r²SCAN gives Fr<sub>3</sub>NbF<sub>7</sub> in Cm, #8 a 4d orbital population per Nb atom (occupied states) of 2.5, an occupied Nb 4d band center relative to the valence band maximum of -5.50 eV, a 2p orbital population per F atom (occupied states) of 5.7 and an occupied F 2p band center relative to the valence band maximum of -6.22 eV.

GW (G₀W₀@r2SCAN) predicts that chalcopyrite MgGeAs<sub>2</sub> has a calculated band-gap energy of 1.70 eV.

r²SCAN gives La3CuIn3Ge2 in P-62m a 4p orbital population per Ge atom (occupied states) of 2.8 and an occupied Ge 4p band center relative to the Fermi level of -2.20 eV.

r2SCAN+SOC gives ZrTaCo<sub>2</sub> in Amm2, #38 a magnetic anisotropy energy density of 0.77 MJ/m³ and an E<sub>MAE</sub> of 0.15 meV per magnetic atom.